{"formula": "GeSbBr8", "sg": "P-1", "xc": "r2SCAN+rVV10", "mean atomic volume [Å^3/atom]": 34.3}
{"formula": "CaFeN", "sg": "P42/mmc", "xc": "PBEsol", "mean atomic volume [Å^3/atom]": 14.8}
{"formula": "Sr4Pt5", "sg": "Cmce", "xc": "r2SCAN", "mean atomic volume [Å^3/atom]": 25.0}
{"formula": "Ni2MnTe6", "sg": "P-31m", "xc": "r2SCAN+rVV10", "mean atomic volume [Å^3/atom]": 23.9}